formula  symmetry  theory  V/N [Å3/atom]
FeSeS  P2₁3  r²SCAN+rVV10  14.4
TaIr8  I4/mmm  r2SCAN  14.6